Computed values

Compound & Case & Theory & Remark & ΔG of the product complex vs. separated reactants (25 °C) [kJ mol⁻¹] \\
\hline
reaction of aqueous HF2⁻ with the B(NH2)2–NHB(NH2)2 cluster (BN model) breaking the B–N bond & 3 further explicit waters, etchant at 1 mol/L, associative path & ωB97M-V/SMD//B3LYP-D4 & this method missed its lab check & -12.9 \\
H3PO4-aided aqueous hydrolysis of Si-O in Si(C3H7)(OH)2-OSiH3, a cluster model of a low-κ film or a silane monolayer & 3 further explicit waters, etchant at 1 mol/L, associative path & ωB97M-V/C-PCM//B3LYP-D4 & this method missed its lab check & 28.9 \\
the aqueous cleavage of the Sn-O bond of Sn(OH)3-OSn(OH)3 (a cluster model of SnO2) by HF2⁻ with NH4⁺ & 3 further explicit waters, etchant at 1 mol/L, its parts already together, a path on which the metal first binds the new group & LC-ωPBE-D3(BJ)/SMD//B3LYP-D4 & this method missed its lab check; includes the metal's uptake of water; the metal may hold too few waters; forms with a further bridge, which can be much lower, were left out & -119.4 \\
the aqueous cleavage of the Si-N bond of Si(NH2)3-NH2 (a cluster model of silicon nitride) by acid hydrolysis with H3O⁺ & 2 further explicit waters, etchant at 1 mol/L, associative path & PBE0-D3(BJ)/SMD//B3LYP-D4 & this method missed its lab check & -152.0 \\
the aqueous cleavage of the Si-O bond of Si(OSi(OH)3)2(OH)-OSi(OH)3 (a cluster model of SiO2) by H3PO4 & 3 further explicit waters, etchant at 1 mol/L, associative path & PBE0-D3(BJ)/SMD//B3LYP-D4 & this method missed its lab check & 13.1 \\
the aqueous cleavage of the Si-O bond of Si(NH2)(OH)2-OSiH3 (a cluster model of silicon oxynitride) by HF2⁻ with NH4⁺ & 3 further explicit waters, etchant at 1 mol/L, its parts already together, associative path & r2SCAN-D4/SMD//B3LYP-D4 & this method missed its lab check & -28.6 \\
wet-etch step in which HF and H3O⁺ in water jointly break the Zr-O bond of the ZrO2 cluster model Zr(OH)3-OZr(OH)3 & 3 further explicit waters, etchant at 1 mol/L, its parts already together, a path on which the metal first binds the new group & r2SCAN-D4/SMD//B3LYP-D4 & this method missed its lab check; includes the metal's uptake of water; the metal may hold too few waters; forms with a further bridge, which can be much lower, were left out & -149.1 \\
aqueous-phase scission of the silicon–germanium bond in Si(GeH3)(OH)2-GeH3 (a molecular model for SiGe) by the OH⁻ ion & 6 further explicit waters, etchant at 1 mol/L, associative path & ωB97M-V/SMD//B3LYP-D4 & this method missed its lab check & -114.9 \\
aqueous cleavage of the Si-B bond of SiF3-BH3⁻ (a cluster model of boron-doped silicon) by water & 3 further explicit waters, in pure water, associative path & PBE0-D3(BJ)/SMD//B3LYP-D4 & this method missed its lab check & -26.0 \\
the aqueous cleavage of the Zr-O bond of ZrF3-OSi(OH)3 (a cluster model of a silicate of Zr) by H3PO4 & 3 further explicit waters, etchant at 1 mol/L, a path on which the metal first binds the new group & PBE0-D3(BJ)/SMD//B3LYP-D4 & this method missed its lab check; includes the metal's uptake of water; the metal may hold too few waters; forms with a further bridge, which can be much lower, were left out & -74.8 \\
Si-O hydrolysis aided by H2PO4⁻ (aqueous, SiO2 modeled as the cluster SiF3-OSiH3) & 3 further explicit waters, etchant at 1 mol/L, associative path & PBE0-D3(BJ)/SMD//B3LYP-D4 & this method missed its lab check & -5.2 \\
aqueous-phase scission of the silicon–oxygen bond in SiF3-OSiH3 (a molecular model for SiO2) by the F⁻ ion & 4 further explicit waters, etchant at 1 mol/L, associative path & ωB97M-V/SMD//B3LYP-D4 & this method missed its lab check & -27.3 \\
aqueous-phase scission of the silicon–germanium bond in SiH2(GeH3)-GeH3 (a molecular model for SiGe) by the OH⁻ ion & no further explicit waters, etchant at 1 mol/L, associative path & PBE0-D3(BJ)/SMD//B3LYP-D4 & this method missed its lab check; with so few waters the separated reactants lie too high, so the etchant seems too reactive & -64.2 \\
the aqueous cleavage of the Sn-O bond of Sn(OH)3-OSn(OH)3 (a cluster model of SnO2) by H2SO4 & 3 further explicit waters, etchant at 1 mol/L, its parts already together, a path on which the metal first binds the new group & ωB97M-V/SMD//B3LYP-D4 & this method missed its lab check; includes the metal's uptake of water; the metal may hold too few waters; forms with a further bridge, which can be much lower, were left out & -103.2 \\
the aqueous cleavage of the W-O bond of WO2(OH)-OWO2OH (a cluster model of WO3) by H2SO4 & 3 further explicit waters, etchant at 1 mol/L, its parts already together, a path on which the metal first binds the new group & ωB97M-V/SMD//B3LYP-D4 & this method missed its lab check; includes the metal's uptake of water; the metal may hold too few waters; forms with a further bridge, which can be much lower, were left out & -18.1 \\
Si–Si scission by aqueous N(CH3)4⁺/OH⁻ in Si(SiH3)3-SiH3 (Si cluster model) & 3 further explicit waters, etchant at 1 mol/L, its parts already together, associative path & ωB97M-V/C-PCM//B3LYP-D4 & this method missed its lab check & -57.1 \\
aqueous-phase scission of the silicon–germanium bond in Si(OH)2F-GeH3 (a molecular model for SiGe) by the F⁻ ion & 3 further explicit waters, etchant at 1 mol/L, associative path & LC-ωPBE-D3(BJ)/SMD//B3LYP-D4 & this method missed its lab check & -83.3 \\
F⁻-induced rupture of the Si–Si bond in the model silicon cluster SiF3-SiH3 in water with NH4⁺ present & 3 further explicit waters, etchant at 1 mol/L, its parts already together, associative path & ωB97M-V/C-PCM//B3LYP-D4 & this method missed its lab check & -134.0 \\